We ran r2SCAN meta-GGA on Y2Zn17 (R-3m, #166) and found that its mean interband ε2 from 800 to 2500 nm is 48.
When Hf2NbTe2 (I4/mmm) is calculated with r2SCAN+rVV10, the mean interband ε2 from 800 to 2500 nm is 14.
When HfZrZn3 (Cmcm, #63) is calculated with r2SCAN meta-GGA, the mean interband ε2 from 800 to 2500 nm is 29.
When NbSi (P2_12_12_1, #19) is calculated with r2SCAN meta-GGA, the mean interband ε2 from 800 to 2500 nm is 41.
We ran r2SCAN meta-GGA on Ba2AgAu6Si (R-3m, #166) and found that its mean interband ε2 from 800 to 2500 nm is 28.
When ScTa4S8 (P63/mmc) is calculated with r2SCAN meta-GGA, the mean interband ε2 from 800 to 2500 nm is 1.9.
We ran r2SCAN meta-GGA on Cu9Ag (Cmmm, #65) and found that its mean interband ε2 from 800 to 2500 nm is 2.5.
We ran r2SCAN meta-GGA on La2Pt3SnGe4 (P-4m2, #115) and found that its mean interband ε2 from 800 to 2500 nm is 29.
When NiZr2N2 (I4/mmm) is calculated with r2SCAN meta-GGA, the mean interband ε2 from 800 to 2500 nm is 11.
We ran r2SCAN meta-GGA on ScPtSi3 (P2/m, #10) and found that its mean interband ε2 from 800 to 2500 nm is 29.
When CrCoIr2 (Pmm2) is calculated with r2SCAN meta-GGA, the mean interband ε2 from 800 to 2500 nm is 53.
We ran r2SCAN meta-GGA on Ti4Ta2Ge5 (Ibam, #72) and found that its mean interband ε2 from 800 to 2500 nm is 38.
We ran r2SCAN meta-GGA on Pd14GaSn (P4/mmm, #123) and found that its mean interband ε2 from 800 to 2500 nm is 46.
We ran r2SCAN meta-GGA on Cu2Au4Ge (Cmmm, #65) and found that its mean interband ε2 from 800 to 2500 nm is 47.
We ran r2SCAN meta-GGA on SrPdAs (I41md) and found that its mean interband ε2 from 800 to 2500 nm is 13.
We ran r2SCAN+rVV10 on BaPd2GeSe4 (I-42m, #121) and found that its mean interband ε2 from 800 to 2500 nm is 13.
We ran r2SCAN meta-GGA on Pd3Sn (Pmmn, #59) and found that its mean interband ε2 from 800 to 2500 nm is 23.
When MgZrPd6 (P4/mmm) is calculated with r2SCAN meta-GGA, the mean interband ε2 from 800 to 2500 nm is 17.
We ran r2SCAN meta-GGA on La2MgGa7 (P-4m2, #115) and found that its mean interband ε2 from 800 to 2500 nm is 43.
We ran r2SCAN meta-GGA on Sc7Ga3N2 (Cmmm, #65) and found that its mean interband ε2 from 800 to 2500 nm is 17.
When PrCu2Sn2 (P4/nmm, #129) is calculated with r2SCAN meta-GGA, the mean interband ε2 from 800 to 2500 nm is 26.
When YScMo2 (P4mm, #99) is calculated with r2SCAN meta-GGA, the mean interband ε2 from 800 to 2500 nm is 46.
When Nb2V3Mo (R-3m, #166) is calculated with r2SCAN meta-GGA, the mean interband ε2 from 800 to 2500 nm is 44.
We ran r2SCAN meta-GGA on BiPd3O6 (Cmmm, #65) and found that its mean interband ε2 from 800 to 2500 nm is 10.
We ran r2SCAN+rVV10 on ScTeSe4 (C2/m, #12) and found that its mean interband ε2 from 800 to 2500 nm is 7.5.
We ran r2SCAN+rVV10 on BaIrSb2 (Cmcm, #63) and found that its mean interband ε2 from 800 to 2500 nm is 26.
We ran r2SCAN meta-GGA on La3CS2 (C2/c, #15) and found that its mean interband ε2 from 800 to 2500 nm is 2.5.
When CoTe2I (P-1) is calculated with r2SCAN+rVV10, the mean interband ε2 from 800 to 2500 nm is 18.
When ScPdSi2 (Cmcm) is calculated with r2SCAN meta-GGA, the mean interband ε2 from 800 to 2500 nm is 24.
When antifluorite Be2B (Fm-3m) is calculated with r2SCAN meta-GGA, the mean interband ε2 from 800 to 2500 nm is 12.
We ran r2SCAN meta-GGA on LaIrIn (Pnma, #62) and found that its mean interband ε2 from 800 to 2500 nm is 33.
We ran r2SCAN meta-GGA on Sc3ZrSn2 (Cmmm, #65) and found that its mean interband ε2 from 800 to 2500 nm is 30.